DFT results

Ag incorporated on the Rh sublattice in Al$_{5}$Rh (I4/mcm) (dopant: Ag, 12.5%) was studied in optB88-vdW, where its density of states N(E) averaged over approximately E$_{F}$ ± 0.4 eV equals 0.314 states/eV per atom.
Al$_{3}$PtIr$_{2}$ (P4/mmm) was studied in PET-OMat-S (machine-learned potential), where its Hill-averaged shear modulus G$_{H}$ equals 83.54 GPa, its polycrystalline Young's modulus (Hill) equals 220.9 GPa, its elastic constant C$_{11}$ equals 346.8 GPa, its elastic constant C$_{12}$ equals 123.3 GPa, its elastic constant C$_{13}$ equals 172.4 GPa and its elastic constant C$_{33}$ equals 244.6 GPa.
Within SOGGA, Se incorporated on the S sublattice (3-fold site) in Bi$_{4}$As$_{2}$S$_{3}$ (P$\bar{3}$m1) (1/12 substitution) (remark: doubtful: it includes the strain energy of another functional's geometry) is found to have a substitutional energy of -0.1 eV.
Within SevenNet-0 (machine-learned potential), AlCo$_{8}$NbTi$_{2}$ (Fmmm) is found to have a bulk modulus K of 176 GPa.